{"compound": "YAgGe", "space_group": "P6₃/mmc", "method": "PBEsol", "electronic density of states near the Fermi level (within about 0.4 eV) [states/eV per atom]": 0.379}
{"compound": "alpha-Pt₂Si", "method": "HSE06", "electronic density of states near the Fermi level (within about 0.4 eV) [states/eV per atom]": 0.212}
{"compound": "ζ-Nb₄C₃", "method": "TASK", "electronic density of states near the Fermi level (within about 0.4 eV) [states/eV per atom]": 0.293}
{"compound": "VCr₂", "space_group": "I4/mmm", "method": "TM", "electronic density of states near the Fermi level (within about 0.4 eV) [states/eV per atom]": 0.639}
{"compound": "RhSnPb", "space_group": "Pba2", "system": "2 + 2 superlattice", "method": "WC", "electronic density of states near the Fermi level (within about 0.4 eV) [states/eV per atom]": 0.452}
{"compound": "Y₄PdAuPb₂", "space_group": "P1̄", "system": "2 + 2 superlattice", "method": "OFR2", "electronic density of states near the Fermi level (within about 0.4 eV) [states/eV per atom]": 0.652}
{"compound": "MoMnFeGa", "space_group": "F4̄3m", "method": "vdW-DF-cx", "electronic density of states near the Fermi level (within about 0.4 eV) [states/eV per atom]": 0.599}
{"compound": "Sc₄CuAuZnAl", "space_group": "R3̄m", "system": "2 + 2 superlattice", "method": "PBEsol", "electronic density of states near the Fermi level (within about 0.4 eV) [states/eV per atom]": 0.872}
{"compound": "HfCr2", "space_group": "Fd-3m", "method": "r2SCAN", "electronic density of states near the Fermi level (within about 0.4 eV) [states/eV per atom]": 0.634, "Voigt–Reuss–Hill shear modulus [GPa]": 71.58, "Hill-averaged Young's modulus [GPa]": 192.1, "C11 [GPa]": 288.8, "C12 [GPa]": 159.2, "C44 [GPa]": 76.50}
{"compound": "rocksalt HgTe", "space_group": "Fm3̄m", "method": "PBEsol", "electronic density of states near the Fermi level (within about 0.4 eV) [states/eV per atom]": 0.529}
{"compound": "HfSc2Au", "space_group": "P4/mmm", "method": "r2SCAN", "electronic density of states near the Fermi level (within about 0.4 eV) [states/eV per atom]": 1.045}
{"compound": "MnRhCoAl", "space_group": "F4̄3m", "method": "LDA", "electronic density of states near the Fermi level (within about 0.4 eV) [states/eV per atom]": 0.618, "spin polarization ratio near the Fermi energy [%]": 78.85, "Voigt–Reuss–Hill shear modulus [GPa]": 107.3, "Hill-averaged Young's modulus [GPa]": 278.6, "C11 [GPa]": 323.2, "C12 [GPa]": 184.1}
{"compound": "LaPtGe₂", "space_group": "Cmcm", "method": "PBEsol", "electronic density of states near the Fermi level (within about 0.4 eV) [states/eV per atom]": 0.382}
{"compound": "zircon-type LuCrO₄", "method": "r2SCAN", "electronic density of states near the Fermi level (within about 0.4 eV) [states/eV per atom]": 0.346, "spin polarization ratio near the Fermi energy [%]": 99.95, "maximum local spin moment [μ_B]": 1.032}
{"compound": "Hf₂Rh₃", "space_group": "I4/mmm", "method": "r2SCAN", "electronic density of states near the Fermi level (within about 0.4 eV) [states/eV per atom]": 0.599}
{"compound": "AuAlZn", "space_group": "P4/nmm", "system": "1 + 1 superlattice", "method": "LDA+SOC", "electronic density of states near the Fermi level (within about 0.4 eV) [states/eV per atom]": 0.345}
{"compound": "Fe₃Cd", "space_group": "Pm3̄n", "method": "LDA", "electronic density of states near the Fermi level (within about 0.4 eV) [states/eV per atom]": 0.971, "spin polarization ratio near the Fermi energy [%]": -39.89, "maximum local spin moment [μ_B]": 2.322}
{"compound": "BaNi₂Ga", "space_group": "R3̄m", "method": "r2SCAN", "electronic density of states near the Fermi level (within about 0.4 eV) [states/eV per atom]": 0.635}
{"compound": "ordered NiPdGe₀.₅Si₀.₅", "space_group": "P4mm", "system": "1 + 1 superlattice", "method": "MS2", "electronic density of states near the Fermi level (within about 0.4 eV) [states/eV per atom]": 0.447}
{"compound": "MnCuCo4Sn2", "space_group": "P4/mmm", "system": "1 + 1 superlattice", "method": "PBEsol", "electronic density of states near the Fermi level (within about 0.4 eV) [states/eV per atom]": 1.016, "spin polarization ratio near the Fermi energy [%]": 5.09, "Voigt–Reuss–Hill shear modulus [GPa]": 71.47, "Hill-averaged Young's modulus [GPa]": 189.9, "C11 [GPa]": 268.9, "C12 [GPa]": 102.8}
{"compound": "CdSbP", "space_group": "R3m", "method": "PBEsol", "electronic density of states near the Fermi level (within about 0.4 eV) [states/eV per atom]": 0.359}
{"compound": "Hf₂HgN", "space_group": "P6₃/mmc", "method": "HSE06", "electronic density of states near the Fermi level (within about 0.4 eV) [states/eV per atom]": 0.262}
{"compound": "InBi", "space_group": "P21/m", "system": "2 + 2 superlattice", "method": "SCAN+rVV10", "remark": "doubtful", "electronic density of states near the Fermi level (within about 0.4 eV) [states/eV per atom]": 0.316}
{"compound": "TiTaNbCo", "space_group": "F4̄3m", "method": "MVS", "electronic density of states near the Fermi level (within about 0.4 eV) [states/eV per atom]": 0.991}
{"compound": "HfMn₂As₂", "space_group": "I4/mmm", "method": "PBEsol", "electronic density of states near the Fermi level (within about 0.4 eV) [states/eV per atom]": 0.861}
{"compound": "TaMoC₂", "space_group": "P6̄m2", "system": "1 + 1 superlattice", "method": "MS-PBEl", "electronic density of states near the Fermi level (within about 0.4 eV) [states/eV per atom]": 0.506}
{"compound": "Heusler MnFe₂Si", "method": "WC", "electronic density of states near the Fermi level (within about 0.4 eV) [states/eV per atom]": 0.823, "maximum local spin moment [μ_B]": 2.343, "magnetocrystalline anisotropy energy E_MCA (positive favors an easy axis) [meV atom⁻¹]": 0.000, "E_MCA/V (easy axis positive) [MJ/m³]": 0.000, "orbital contribution to the magnetic moment of the most magnetic element [μ_B]": 0.020}
{"compound": "Cr₂As", "space_group": "Fm3̄m", "method": "MGGAC", "remark": "not the ground state", "electronic density of states near the Fermi level (within about 0.4 eV) [states/eV per atom]": 0.567, "spin polarization ratio near the Fermi energy [%]": -46.89, "maximum local spin moment [μ_B]": 3.223, "observed": "Cr2As (P4/nmm): ordered moment = 1.2 μB (for Cr, 77 K, Cr II site)"}
{"compound": "full-Heusler MnCo₂Si", "method": "PBEsol", "electronic density of states near the Fermi level (within about 0.4 eV) [states/eV per atom]": 0.386, "spin polarization ratio near the Fermi energy [%]": 58.99, "maximum local spin moment [μ_B]": 2.936, "magnetocrystalline anisotropy energy E_MCA (positive favors an easy axis) [meV atom⁻¹]": 0.000, "E_MCA/V (easy axis positive) [MJ/m³]": 0.000, "orbital contribution to the magnetic moment of the most magnetic element [μ_B]": 0.013, "observed": "ordered moment = 3.57 μB (Heusler, for Mn); MnCo2Si (phase not stated): magnetic anisotropy constant = 0.009 MJ/m³ (cubic anisotropy, magnitude only, in-plane easy axis [110], (001) epitaxial annealed film, Brillouin light scattering)"}
{"compound": "TaMnFe", "space_group": "Imma", "method": "LDA", "electronic density of states near the Fermi level (within about 0.4 eV) [states/eV per atom]": 1.416}
{"compound": "ordered Ta₂.₅Nb₂.₅Mn", "space_group": "Pmmm", "system": "1 + 1 superlattice", "method": "LDA (VWN)", "electronic density of states near the Fermi level (within about 0.4 eV) [states/eV per atom]": 1.051}
{"compound": "TiNiPt₂AlGa", "space_group": "Pmm2", "system": "1 + 1 superlattice", "method": "HSE12", "electronic density of states near the Fermi level (within about 0.4 eV) [states/eV per atom]": 0.440}